| compound | space group | system | theory | remark | result |
|---|---|---|---|---|---|
| the reaction Me-amd* → CH3CNCH3* + CH3N* on Sc/Si-terminated ScSi(010) (axes c < a < b) | - | Me-amd: N,N'-dimethylacetamidinate | rev-vdW-DF2 | the surface itself rearranges; the barrier may be too low, as DFT didn't follow the whole path | N-C bond length in the transition state (breaking bond) 2.12 angstrom; imaginary frequency of the transition state (magnitude, rigid slab) 157 1/cm; transition-state net Bader charge of the adsorbate -1.80 e; change in forward activation energy on including zero-point energy -0.14 eV |
| surface reaction Mo(NH$_2$)(PF$_3$)(ads) → Mo(NH$_2$)(ads) + PF$_3$(ads) on Mo/N-terminated β-Mo$_2$N(001) | - | - | RPBE//rev-vdW-DF2 | further bonds break past the saddle | forward barrier E$_a$,fwd, referenced to the adsorbed reactant 0.57 eV |
| amorphous 10:1:1 indium-gallium-zinc oxide | - | O atom (bonded to 3 In and 1 Zn; 3.25 Å from the defect) at an O vacancy holding one H (charge +1; as H on metal; the missing O was bonded to 3 In and 1 Zn; nearest metals In at 2.2 Å, In at 2.3 Å, Zn at 2.7 Å, In at 2.7 Å and Zn at 3.6 Å) | DFT-r2SCAN | such values missed their lab check; a learned potential made the glass | ¹⁷O quadrupolar coupling constant C_Q 3.19 MHz; asymmetry η$_Q$ of the quadrupole coupling tensor 0.19 |
| θ-Al$_2$O$_3$ | C2/m | carbon interstitial defect, lowest-energy state along the hop path | DFT-HSE06 | not checked against measurements | lowest principal elastic dipole moment at charge -2 and E$_F$ = E$_v$ (positive sign: defect expands the lattice) 13.8 eV; intermediate principal component of the defect elastic dipole in charge state -2, Fermi energy at the valence-band maximum, positive for a defect that expands the host 17.3 eV; P$_1$ in the -2 charge state for E$_F$ = E$_v$ (elastic dipole principal values ordered P$_1$ ≥ P$_2$ ≥ P$_3$, positive for dilatation of the crystal) 27.0 eV |
| AlNTi$_2$ | P6$_3$/mmc | calcium on the titanium site | DFT-r2SCAN | not checked against measurements | dissolution energy of Ca with elemental bulk Ca and Ti as reference states 2.68 eV |
| Nb adatom defect in free-standing monolayer MoS$_2$ (2H phase) | - | - | rev-vdW-DF2 | the same atoms are lower as another defect; not checked against measurements | binding energy of the free neutral atom to the sheet (positive if bound) 2.98 eV |
| clean tetragonal SrTiO$_3$(001) with TiO$_2$ as the outermost layer | - | etch step *TiBr + HBr(g) → *TiBr-Br + H (on 1 O) (HBr splitting its H-Br bond; once the site has reacted with 1 HBr), A = 1.21 nm² per surface cell | RPBE//r2SCAN+rVV10 | not checked against measurements; other bonds change too | E(product) − E(separated reactants) -1.07 eV |
| α-cristobalite SiO$_2$(101) surface with 4.9 single silanols/nm² | - | etch step (*CH2)SiF3 + H2O(g) → *CH3 + SiF3(OH)(g) (H2O breaking the last Si-C back bond), 1.63 nm² slab model | RPBE//r2SCAN+rVV10 | r2SCAN+rVV10 missed its lab check on barriers | E$_{act}$ (adsorbed reactants → TS) 2.17 eV; transition-state energy relative to the separated reactants 1.89 eV; backward activation energy E$_a$,b (adsorbed products as reference) 2.98 eV |
| an N vacancy near the interface of SiO2 on GaN(1-100) | - | 0.5 Å into the GaN from interface 1, at a site bonded to 3 Ga + 1 Si | DFT-HSE06 | one site in one model | total spin moment in charge state -2 1 Bohr magnetons; shortest Si–Ga separation across the vacancy, charge state -2 2.54 angstrom; Hirshfeld spin on the main spin-bearing atom, Ga, q = -2 0.35 Bohr magnetons |
| hexagonal BN | - | oxygen on the nitrogen site next to a boron vacancy, at the measured lattice, charge -1, spin 1/2, about C2v symmetry, nucleus: O with 2 B at 1.36 to 1.37 Å, part of the defect, 2.71 Å from the atom with the most spin | DFT-HSE06 | - | ¹⁷O HFC principal value A$_{ii}$ (lowest in magnitude) 6.41 MHz; principal component of A(¹⁷O) with the second-largest magnitude 6.51 MHz; largest-magnitude principal value of the ¹⁷O hyperfine tensor 7.26 MHz; core contribution to the ¹⁷O Fermi contact term 0.00 MHz |
| interstitial W in organosilicate glass (SiCOH) with a methyl-to-Si ratio of 1 | - | q = +2, average of the lowest-energy sites of the cells | DFT-r2SCAN | this method missed its lab check; the glass is a bond-switching model | shortest W–X distance (X = any atom) 1.72 angstrom |
| reaction Ir(EtCp)(chd)* + O* → Ir(chd)* + cyclo[C(CH2CH3)(O)CHCHCHCH]* on Ir(211) precovered with 7.7 O per nm² | - | 1.82 nm² cell, chd: 1,3-cyclohexadiene | harmonic transition-state theory on rev-vdW-DF2 | this method missed its lab check on clean surfaces' barriers; an adsorbate's ring lies on the surface, and has nearly left its metal; the path may rise further; only an estimate, as no saddle converged; may be too fast, as any rise to the separated fragments isn't counted | log10(k$_f$/s⁻¹) at 200 °C, per site at unit coverages -13.5; log10(k$_f$/s⁻¹) at 300 °C, per site at unit coverages -8.5; log10(k$_f$/s⁻¹) at 400 °C, per site at unit coverages -5.0 |
| 3C-CSi | - | vanadium on the silicon site, total spin moment of 0 μB in the +1 charge state and 1 μB in the 0 charge state | DFT-r2SCAN | such energies were too low in their lab check | classical (Franck-Condon) emission energy for radiative electron capture at charge +1 0.34 eV; optical ionization energy (vertical) for electron detrapping from charge 0 0.96 eV; vertical luminescence energy for valence-band hole capture, initial defect charge 0 0.76 eV; vertical optical transition energy for hole ionization at q = +1 1.38 eV |
| amorphous InGaO_x (In/Ga = 1/2) | - | O atom (bonded to 3 Ga at 1.80 to 2.20 Å), defect-free, melt-quenched sample 4 | HSE06 on r2SCAN geometries | such values missed their lab check; a learned potential made the glass | ¹⁷O quadrupolar coupling constant C_Q -4.35 MHz |
| otherwise H-terminated Si(110) | - | loss peak (mostly the Si-H stretch of SiH bonded to three Si) in the infrared difference spectrum (after less before, reacting groups only, field normal to the surface, 20 cm-1 line width) of the step Ge2H6(g) → GeH3* + GeH3* (at two bonded surface atoms (bare Ge and bare Ge)), A$_{cell}$ = 1.3 nm² | r2SCAN+rVV10 | the product may have lower forms | ω$_{harm}$ 2141 1/cm |
| Ge | Fd-3m | He interstitial at the 90° Shockley partial dislocation, Burgers vector 1/6⟨112⟩, line along ⟨110⟩, glide plane (111), core structure: glide set, with the double-period reconstruction, one defect per 16.1 Å of line | HSE06 on r2SCAN geometries | the same calculation in r2SCAN missed its lab check in Si; an electronic state is unsure | defect–dislocation binding energy at E$_F$ = E$_V$ + 0.04 eV, positive for attraction 0.44 eV; defect–dislocation binding energy at E$_F$ = E$_V$ + 0.61 eV, positive for attraction 0.44 eV |
| TaN | P-6m2 | In on Ta's site | PBEsol on r2SCAN geometries | not checked against measurements | dissolution energy of In with elemental bulk In and Ta as reference states 5.22 eV |
| Si$_{0.5}$Ge$_{0.5}$(100) surface with OH on the dimer Si and H on the dimer Ge, in a zigzag pattern along each row | - | band of the Hf-O stretch of O bonded to Hf and Si (mixed with the motion of the slab's own bonds; one mode per cell) at the reacting site after the step O-H* + Hf(NMe2)4 → O-Hf(NMe2)3* + HNMe2, A$_{cell}$ = 1.2 nm² | rev-vdW-DF2 | one random arrangement of the alloy; the product may have lower forms | ω$_{harm}$ 436 1/cm |
| amorphous 2:1:2 indium-gallium-zinc oxide | - | O atom (bonded to 1 In, 1 Ga and 2 Zn at 1.96 to 2.18 Å), defect-free, melt-quenched sample 5 | DFT-r2SCAN | such values missed their lab check; a learned potential made the glass | ¹⁷O quadrupolar coupling constant C_Q -1.94 MHz; asymmetry η$_Q$ of the quadrupole coupling tensor 0.75 |
| Al2O3 on GaN(0001) | - | O atom (bonded to 3 Al at 1.79 to 1.85 Å; 2.6 Å from the defect's centre; 1.1 Å into the amorphous Al2O3 from the interface at the N face (000-1) of GaN) at an N vacancy (charge +1; 0.9 Å into the GaN from the interface at the N face (000-1) of GaN) in a stack | PBEsol ΔSCF on HSE06 geometries | atoms' shifts narrowly missed their lab check; one small model of the interface; the glass has partly ordered | O 1s BE shift vs. the same atom without the defect 0.80 eV; initial-state term of ΔE$_B$(O 1s) relative to the same atom in the defect-free model 0.87 eV; final-state contribution to the O 1s core-level shift relative to the same atom without the defect -0.07 eV |
| zinc-blende AsGa | F-43m | arsenic-on-gallium antisite defect next to magnesium on the gallium site, lowest-energy configuration for each charge state | DFT-HSE06 | - | change in charged-state formation energy at E$_F$ = VBM, q = +1, hydrostatic ΔV/V = -1.5% 76 meV; change in charged-state formation energy at E$_F$ = VBM, q = +1, hydrostatic ΔV/V = +1.5% -74 meV; change in defect formation energy at -2% biaxial strain in the (001) plane, most favorable orientation, charge state +1, Fermi level at the VBM 180 meV; change in defect formation energy at +2% biaxial strain in the (001) plane, most favorable orientation, charge state +1, Fermi level at the VBM 2 meV; change in defect formation energy at -1% strain under uniaxial stress along [110] for charge state +1, most favorable orientation, Fermi level at the VBM 84 meV; change in defect formation energy at +1% strain under uniaxial stress along [110] for charge state +1, most favorable orientation, Fermi level at the VBM 2 meV |
| the aqueous cleavage of the B-O bond of BF2-OSi(OH)3 (a cluster model of borosilicate glass) by two HF | - | 3 further explicit waters, etchant at 1 mol/L, its parts already together, associative path | B3LYP-D4/C-PCM | this method missed its lab check; rough, as its top isn't a saddle | Gibbs free energy increase at 25 °C between the two points that define the ωB97M-V barrier 90.0 kJ/mol |
| the reaction CCHCHCHCCHCHC* → CCHCHCCCHCHC* + H* on Pt(111) | - | - | harmonic transition-state theory on r2SCAN+rVV10//rev-vdW-DF2 | the same calculation in rev-vdW-DF2 missed its lab check on barriers | log10 k$_f$(200 °C) in s⁻¹ 5.7; log10 k$_f$(300 °C) in s⁻¹ 7.0; log10 k$_f$(400 °C) in s⁻¹ 8.0; log10(k$_{rev}$/s⁻¹) at 300 °C, per site at unit coverages 5.9 |
| heterostructure of monolayer ZrS$_2$ on polar monolayer CuInP$_2$Se$_6$ | - | √3 × √3 R30° on 1 × 1, polar layer strained to fit, switching from the away-from-ZrS$_2$ to the toward-ZrS$_2$ dipole state | HSE06 on r2SCAN+rVV10 geometries | not checked against measurements | shift of the ZrS$_2$ valence band maximum relative to that of the polar layer -0.325 eV; variation of the conduction band offset (CBO), taken as ZrS$_2$ minus the polar layer -0.338 eV; change in the atom-averaged electrostatic potential difference V(ZrS$_2$) − V(polar layer) 0.335 V |
| amorphous InZnO_x (In/Zn = 2/1) | - | In atom (bonded to 5 O; 3.96 Å from the defect) at interstitial H (charge +1; as a hydroxyl; nearest metals Zn at 2.4 Å, In at 2.6 Å, In at 2.8 Å, In at 2.8 Å and In at 3.4 Å) | DFT-r2SCAN | not checked against measurements; a learned potential made the glass; includes a lasting rearrangement of the glass; without the cell's charged background, about 0.2 eV higher per unit of positive charge; with the core hole its sign may differ | initial-state ΔBE(In 1s) vs. the In mean in the defect-free film 0.21 eV; initial-state chemical shift of the In 1s XPS binding energy from the same atom's defect-free value 0.19 eV |
| bare bixbyite Y2O3(111) | - | surface O atom (bonded to 3 Y, and to Mo of the adsorbate; 0.4 Å above the adsorbate-free surface's top heavy atom) beside reacted MoF6 (split into F5Mo (on O and Y) and F (on Y)), coverage 0.52 per nm² | PBEsol ΔSCF on r2SCAN+rVV10 geometries | its lab check passed, but had no case like this; other products may be lower; less sure, as electrons probably drifted into a level that the hole pulls down | O 1s BE (vs. E$_{vac}$ of the adsorbate-free surface, one-point calibration to experiment) 536.50 eV; O 1s binding energy shift relative to the substrate peak 2.46 eV |
| second transition state (TS2) in the mechanism by which HF cleaves the In–As bond of In(OH)$_2$(H$_2$O)-AsH$_2$ (a cluster representing InAs) in water | - | 1 further explicit water, etchant at 1 mol/L, a path on which the metal first binds the new group; at this point: 3 H transfers | ωB97M-V/SMD//B3LYP-D4 | - | Wiberg bond index (WBI) for the In-As bond to the departing group 0.76; IAO-derived charge of the indium center 1.45 e; partial charge on the leaving arsenic from intrinsic atomic orbital analysis 0.08 e |
| amorphous GaZnO_x (Ga/Zn = 5/1) | - | O atom (bonded to 3 Ga; 2.72 Å from the defect) at an O vacancy (charge 0; the missing O was bonded to 2 Ga and 1 Zn; nearest metals Zn at 1.6 Å, Ga at 1.7 Å, Ga at 1.7 Å, Ga at 3.2 Å and Ga at 3.7 Å) | HSE06 on r2SCAN geometries | such values missed their lab check; a learned potential made the glass | ¹⁷O quadrupolar coupling constant C_Q 7.09 MHz |
| Cu adatom (single) on Cu(100), top layer Cu_3Ir in composition | - | - | RPBE | not checked against measurements; the adatom is partly embedded, or the surface buckles under it; probably depends on the cell's size; the added element's arrangement is assumed | E$_a$ (exchange mechanism, adatom with surface atom) 0.357 eV |
| hydroxylated monoclinic ZrO2(001), with 7.5 bridging OH per nm², after adsorbing 3.7 HF per nm² | - | 1.07 nm² cell | r2SCAN+rVV10 | - | mean net atomic charge (Bader) before modification, surface Zr that gains 1 added F neighbors 2.65 e; q_Zr from Bader analysis, averaged over surface Zr with 1 bonded added F, after modification 2.73 e; mean Zr–O back-bond length before modification, for back bonds that stay intact, surface Zr bonded to 1 of the added F 2.110 angstrom; avg. Zr-O back bond length, modified surface, intact bonds, surface Zr with 1 added F 2.171 angstrom |
| amorphous 1:1:2 indium-gallium-zinc oxide | - | O atom (bonded to 1 In and 3 Zn; 2.62 Å from the defect) at an O vacancy with one H 2.1 Å away (charge -1; as H on metal; the missing O was bonded to 2 Ga and 1 Zn; the metals nearest to the vacant site are Ga at 1.4 Å, Ga at 1.4 Å, Zn at 2.1 Å, In at 3.1 Å and Zn at 3.1 Å) | DFT-r2SCAN | such values missed their lab check; a learned potential made the glass; metals trap two of the electrons, and in HSE06 such forms are almost never as stable as charge +1 | ¹⁷O quadrupolar coupling constant C_Q 2.04 MHz; asymmetry η$_Q$ of the quadrupole coupling tensor 0.23 |
| GaSb (space group F-43m) doped with 5.5×10²⁰ cm⁻³ Sn occupying 3.12% of the Sb sublattice | - | periodic dopants (q = 0), undoped r2SCAN+rVV10 cell | DFT-r2SCAN | the same calculation in HSE06 missed its lab check | rigid-band optical mass change on switching on spin-orbit coupling (undoped host at the same hole concentration) 27 % |